[r2SCAN meta-GGA] LiGeSbO5 in C2/c: electrons per atom (filled shells, Sb 5p) = 1.1, band centre from the valence band top (filled shells, Sb 5p) = -4.72 eV, electrons per atom (filled shells, O 2p) = 5.1, band centre from the valence band top (filled shells, O 2p) = -2.23 eV
[r²SCAN+U] LiMnO(AsO4) in P-1: electrons per atom (filled shells, Mn 3d) = 4.8, band centre from the valence band top (filled shells, Mn 3d) = -4.11 eV, electrons per atom (filled shells, As 4s) = 0.5, band centre from the valence band top (filled shells, As 4s) = -9.53 eV, electrons per atom (filled shells, As 4p) = 1.2, band centre from the valence band top (filled shells, As 4p) = -5.78 eV
[r2SCAN meta-GGA] LaZn2AlSi in Imm2: electrons per atom (filled shells, La 5d) = 2.6, band centre from the Fermi level (filled shells, La 5d) = -2.76 eV, electrons per atom (filled shells, La 4f) = 0.2, band centre from the Fermi level (filled shells, La 4f) = -1.92 eV, electrons per atom (filled shells, Zn 3d) = 9.9, band centre from the Fermi level (filled shells, Zn 3d) = -7.97 eV
[r2SCAN meta-GGA] Ba₂RhPd₃Sn₄ in P-4m2, #115: electrons per atom (filled shells, Ba 5p) = 6.0, band centre from the Fermi level (filled shells, Ba 5p) = -13.47 eV, electrons per atom (filled shells, Rh 4d) = 8.6, band centre from the Fermi level (filled shells, Rh 4d) = -2.13 eV, electrons per atom (filled shells, Pd 4d) = 9.4, band centre from the Fermi level (filled shells, Pd 4d) = -3.16 eV
[r2SCAN meta-GGA] Ti₄Mn₃Cu in Pmmm, #47: electrons per atom (filled shells, Ti 3d) = 3.0, band centre from the Fermi level (filled shells, Ti 3d) = -1.68 eV, electrons per atom (filled shells, Mn 3d) = 5.8, band centre from the Fermi level (filled shells, Mn 3d) = -2.17 eV, electrons per atom (filled shells, Cu 3d) = 9.6, band centre from the Fermi level (filled shells, Cu 3d) = -3.57 eV
[r2SCAN meta-GGA] LaMg₂InGa in I4mm, #107: electrons per atom (filled shells, In 5p) = 2.9, band centre from the Fermi level (filled shells, In 5p) = -1.97 eV, electrons per atom (filled shells, Ga 4s) = 1.3, band centre from the Fermi level (filled shells, Ga 4s) = -6.41 eV, electrons per atom (filled shells, Ga 4p) = 3.0, band centre from the Fermi level (filled shells, Ga 4p) = -1.93 eV
[r2SCAN meta-GGA] FeNi3 in Cmmm: electrons per atom (filled shells, Fe 3d) = 6.6, band centre from the Fermi level (filled shells, Fe 3d) = -3.43 eV, electrons per atom (filled shells, Ni 3d) = 8.8, band centre from the Fermi level (filled shells, Ni 3d) = -2.42 eV
[r2SCAN meta-GGA] Au₇In₂Ga₂ in C2/m, #12: electrons per atom (filled shells, Ga 4s) = 1.4, band centre from the Fermi level (filled shells, Ga 4s) = -6.44 eV, electrons per atom (filled shells, Ga 4p) = 2.2, band centre from the Fermi level (filled shells, Ga 4p) = -3.84 eV
[r2SCAN meta-GGA] LaAgSbF in P4/nmm, #129: electrons per atom (filled shells, Sb 5s) = 1.5, band centre from the valence band top (filled shells, Sb 5s) = -9.75 eV, electrons per atom (filled shells, Sb 5p) = 3.9, band centre from the valence band top (filled shells, Sb 5p) = -2.65 eV, electrons per atom (filled shells, F 2p) = 5.5, band centre from the valence band top (filled shells, F 2p) = -7.48 eV
[r2SCAN meta-GGA] Ca₂Rh₄ZnSb₃ in P-4m2, #115: electrons per atom (filled shells, Rh 4d) = 8.6, band centre from the Fermi level (filled shells, Rh 4d) = -2.59 eV, electrons per atom (filled shells, Zn 3d) = 10, band centre from the Fermi level (filled shells, Zn 3d) = -7.32 eV, electrons per atom (filled shells, Sb 5s) = 1.6, band centre from the Fermi level (filled shells, Sb 5s) = -10.32 eV
[r2SCAN meta-GGA] Y5Ru3 in C2/m: electrons per atom (filled shells, Y 4d) = 1.9, band centre from the Fermi level (filled shells, Y 4d) = -1.85 eV, electrons per atom (filled shells, Ru 4d) = 7.6, band centre from the Fermi level (filled shells, Ru 4d) = -1.80 eV
[r2SCAN meta-GGA] AgInMoO₅ in C2/c, #15: electrons per atom (filled shells, Ag 4d) = 9.9, band centre from the valence band top (filled shells, Ag 4d) = -1.55 eV, electrons per atom (filled shells, In 5s) = 0.5, band centre from the valence band top (filled shells, In 5s) = -5.53 eV, electrons per atom (filled shells, In 5p) = 0.7, band centre from the valence band top (filled shells, In 5p) = -4.26 eV
[r²SCAN+rVV10] GeS in Imm2, #44: electrons per atom (filled shells, Ge 4s) = 1.8, band centre from the valence band top (filled shells, Ge 4s) = -6.81 eV, electrons per atom (filled shells, Ge 4p) = 2.0, electrons per atom (filled shells, S 3p) = 4.4, band centre from the valence band top (filled shells, S 3p) = -3.60 eV
[r²SCAN+U+rVV10] C₂H₈N₂O₇V₂Zn₂ in P2₁, #4: electrons per atom (filled shells, V 3d) = 2.9, band centre from the valence band top (filled shells, V 3d) = -3.12 eV, electrons per atom (filled shells, C 2p) = 2.9, band centre from the valence band top (filled shells, C 2p) = -4.52 eV, electrons per atom (filled shells, O 2p) = 4.9, band centre from the valence band top (filled shells, O 2p) = -2.27 eV
[r2SCAN meta-GGA] ScGa₆Al in P4/mmm, #123: electrons per atom (filled shells, Sc 3d) = 2.0, band centre from the Fermi level (filled shells, Sc 3d) = -2.01 eV, electrons per atom (filled shells, Ga 4s) = 1.1, band centre from the Fermi level (filled shells, Ga 4s) = -5.78 eV, electrons per atom (filled shells, Ga 4p) = 2.0, band centre from the Fermi level (filled shells, Ga 4p) = -4.05 eV
[r²SCAN+U] V₄O₉ in Cmmm, #65: electrons per atom (filled shells, V 3d) = 2.9, band centre from the valence band top (filled shells, V 3d) = -4.10 eV, electrons per atom (filled shells, O 2p) = 4.8, band centre from the valence band top (filled shells, O 2p) = -3.65 eV
[r²SCAN+U+rVV10] SrFeCl₄ in I4₁22, #98: electrons per atom (filled shells, Fe 3d) = 6.2, band centre from the valence band top (filled shells, Fe 3d) = -3.62 eV, electrons per atom (filled shells, Cl 3p) = 5.7, band centre from the valence band top (filled shells, Cl 3p) = -2.60 eV
[r2SCAN meta-GGA] Na₂UO₄ in Pccn, #56: electrons per atom (filled shells, U 6d) = 1.8, band centre from the valence band top (filled shells, U 6d) = -3.22 eV, electrons per atom (filled shells, U 5f) = 2.5, band centre from the valence band top (filled shells, U 5f) = -1.83 eV, electrons per atom (filled shells, O 2p) = 4.7, band centre from the valence band top (filled shells, O 2p) = -2.07 eV
[r2SCAN meta-GGA] Li₂ZrTeO₆ in R3, #146: electrons per atom (filled shells, Zr 4d) = 1.8, band centre from the valence band top (filled shells, Zr 4d) = -2.98 eV, electrons per atom (filled shells, Te 5s) = 0.7, band centre from the valence band top (filled shells, Te 5s) = -8.90 eV, electrons per atom (filled shells, Te 5p) = 1.2, band centre from the valence band top (filled shells, Te 5p) = -5.04 eV
[r2SCAN meta-GGA] Cu2ZrTeSe2 in C2/m: electrons per atom (filled shells, Cu 3d) = 9.7, band centre from the valence band top (filled shells, Cu 3d) = -2.92 eV, electrons per atom (filled shells, Zr 4d) = 2.9, electrons per atom (filled shells, Te 5s) = 1.8, band centre from the valence band top (filled shells, Te 5s) = -12.08 eV, electrons per atom (filled shells, Te 5p) = 4.6
[r²SCAN+rVV10] C₈H₇O₂RbTe in P2₁/c, #14: electrons per atom (filled shells, O 2p) = 4.4, band centre from the valence band top (filled shells, O 2p) = -5.35 eV, electrons per atom (filled shells, Te 5s) = 1.8, band centre from the valence band top (filled shells, Te 5s) = -9.47 eV, electrons per atom (filled shells, Te 5p) = 4.5, band centre from the valence band top (filled shells, Te 5p) = -0.83 eV
[r²SCAN+U] BaSrFe₂O₆ in P4/mmm, #123: electrons per atom (filled shells, Ba 5p) = 5.9, band centre from the Fermi level (filled shells, Ba 5p) = -10.10 eV, electrons per atom (filled shells, Fe 3d) = 5.6, band centre from the Fermi level (filled shells, Fe 3d) = -5.96 eV, electrons per atom (filled shells, O 2p) = 5.1, band centre from the Fermi level (filled shells, O 2p) = -2.36 eV
[r2SCAN meta-GGA] Fr₃LaNb₂O₈ in P-3m1, #164: electrons per atom (filled shells, La 5d) = 1.1, band centre from the valence band top (filled shells, La 5d) = -1.99 eV, electrons per atom (filled shells, La 4f) = 0.2, band centre from the valence band top (filled shells, La 4f) = -1.10 eV, electrons per atom (filled shells, Nb 4d) = 2.8, band centre from the valence band top (filled shells, Nb 4d) = -2.27 eV
[r²SCAN+rVV10] ScNbS₄ in C2/m, #12: electrons per atom (filled shells, Sc 3d) = 1.7, electrons per atom (filled shells, Nb 4d) = 3.7, electrons per atom (filled shells, S 3p) = 4.5, band centre from the Fermi level (filled shells, S 3p) = -2.66 eV
[r2SCAN meta-GGA] FeNi₂Zn in I4/mmm, #139: electrons per atom (filled shells, Fe 3d) = 6.6, band centre from the Fermi level (filled shells, Fe 3d) = -3.55 eV, electrons per atom (filled shells, Ni 3d) = 8.9, band centre from the Fermi level (filled shells, Ni 3d) = -2.34 eV, electrons per atom (filled shells, Zn 3d) = 10, band centre from the Fermi level (filled shells, Zn 3d) = -7.58 eV
[r²SCAN+rVV10] KSnVSe₄ in Pm, #6: electrons per atom (filled shells, K 3p) = 6.0, band centre from the valence band top (filled shells, K 3p) = -13.90 eV, electrons per atom (filled shells, Sn 5s) = 1.3, band centre from the valence band top (filled shells, Sn 5s) = -7.50 eV, electrons per atom (filled shells, Sn 5p) = 2.0, electrons per atom (filled shells, V 3d) = 3.6
[r2SCAN meta-GGA] KBi(SO₄)Cl₂ in P2₁2₁2₁, #19: electrons per atom (filled shells, S 3p) = 1.2, band centre from the valence band top (filled shells, S 3p) = -6.03 eV, electrons per atom (filled shells, Cl 3p) = 5.5, band centre from the valence band top (filled shells, Cl 3p) = -0.96 eV, electrons per atom (filled shells, O 2p) = 4.9, band centre from the valence band top (filled shells, O 2p) = -2.78 eV
[r2SCAN meta-GGA] Rh₃PtGa₄ in I4/mmm, #139: electrons per atom (filled shells, Rh 4d) = 8.4, band centre from the Fermi level (filled shells, Rh 4d) = -3.08 eV, electrons per atom (filled shells, Pt 5d) = 9.0, band centre from the Fermi level (filled shells, Pt 5d) = -4.39 eV, electrons per atom (filled shells, Ga 4s) = 1.0, band centre from the Fermi level (filled shells, Ga 4s) = -8.27 eV
[r2SCAN meta-GGA] Ca₂CuAu in P2₁/m, #11: electrons per atom (filled shells, Cu 3d) = 9.9, band centre from the Fermi level (filled shells, Cu 3d) = -2.86 eV, electrons per atom (filled shells, Au 5d) = 9.8, band centre from the Fermi level (filled shells, Au 5d) = -5.08 eV
[r2SCAN meta-GGA] Ba₃RuO₇ in P4/mbm, #127: electrons per atom (filled shells, Ba 5p) = 5.9, band centre from the Fermi level (filled shells, Ba 5p) = -11.01 eV, electrons per atom (filled shells, Ru 4d) = 5.2, band centre from the Fermi level (filled shells, Ru 4d) = -5.99 eV, electrons per atom (filled shells, O 2p) = 5.0, band centre from the Fermi level (filled shells, O 2p) = -2.29 eV
[r2SCAN meta-GGA] BaAu4Sn6 in P-6m2: electrons per atom (filled shells, Sn 5p) = 2.6, band centre from the Fermi level (filled shells, Sn 5p) = -3.62 eV
[r2SCAN meta-GGA] Ti₂MnCo₉ in R3m, #160: electrons per atom (filled shells, Ti 3d) = 3.0, band centre from the Fermi level (filled shells, Ti 3d) = -2.54 eV, electrons per atom (filled shells, Mn 3d) = 5.7, band centre from the Fermi level (filled shells, Mn 3d) = -2.27 eV, electrons per atom (filled shells, Co 3d) = 7.8, band centre from the Fermi level (filled shells, Co 3d) = -2.42 eV